DFT results

Task: estimate the r²SCAN+rVV10 result for the copper gallium zirconium telluride CuGaZrTe3 (P21/m).
Answer: Ga quadrupolar coupling magnitude 9.36 MHz, max. NQR freq. (Ga) 4.97 MHz, electric field gradient Vzz at Zr -3.13 ×10²¹ V/m², EFG asymmetry parameter η at the Zr site 0.03, Zr quadrupolar coupling magnitude 13.3 MHz and max. NQR freq. (Zr) 4.00 MHz

Task: estimate the HSE result for the lead titanium oxide PbTiO4 (I41md).
Answer: calculated band gap Eg 2.5 eV

Q: What does r²SCAN give for the barium indium germanide Ba2InGe2 (C2/m)?
A: The lightness (L*) is 71, the a* is -1, the b* coordinate in CIELAB colour space is -1 and the C*ab is 2.

Q: What does r²SCAN+rVV10 give for IrS2 (P-1)?
A: The formation energy is -0.4 eV/atom.
Experiment gives IrS2 (Pnma) a formation enthalpy of -33 kcal/mol (298 K).

Task: estimate the r²SCAN result for Ba2AgF6 (Cmce).
Answer: n(Ag 4d) per atom summed over filled states 9.3, centroid of the occupied Ag 4d PDOS (E_VBM = 0) -2.72 eV, n(Ba 5p) per atom summed over filled states 5.9, centroid of the occupied Ba 5p PDOS (E_VBM = 0) -10.31 eV, n(F 2p) per atom summed over filled states 5.8 and centroid of the occupied F 2p PDOS (E_VBM = 0) -2.96 eV

Q: What does r²SCAN give for the strontium palladium silicide SrPd3Si2 (C2/m)?
A: The volume per atom is 18 Å3/atom.

Q: What does HSE give for the sodium gold uranium telluride NaAuUTe3 (Cmcm)?
A: The calculated smallest direct gap is 1.30 eV.

Task: estimate the r²SCAN result for Ba3Rh2Al3 (Pnma).
Answer: ρλ along the worst axis 81.1 ×10⁻¹⁶ Ω m²

Task: estimate the r²SCAN result for Ho3Ru2Ge3 (Cmcm).
Answer: formation energy -0.9 eV/atom

Q: What does r²SCAN give for the silver chromium tin selenide AgCrSnSe4 (Imma)?
A: The total magnetic moment per atom is 0.0 μB per atom.

Q: What does r²SCAN+rVV10 shifted to the HSE06 gap give for C10H22Cl2N2O4 (P-1)?
A: The refractive index n for 589 nm light polarised at 48° to the c axis is 1.52, the refractive index n for 589 nm light polarised at 43° to the c axis is 1.58 and the refractive index at 589 nm for light polarized at 22° to a is 1.66.

Task: estimate the r²SCAN result for the calcium manganese gallium germanide CaMn6GaGe5 (P-6m2).
Answer: n(Ge 4s) per atom summed over filled states 1.5, Ge 4s-band center vs. EF (occupied states) -8.85 eV, n(Ge 4p) per atom summed over filled states 3.2 and Ge 4p-band center vs. EF (occupied states) -3.26 eV